Computed values

## Ca₂Sb in I4/mmm, at 600 K
r2SCAN+rVV10 results
frequency below which phonons contribute 50% of κL: 57 cm⁻¹
frequency below which phonons contribute 90% of κL: 172 cm⁻¹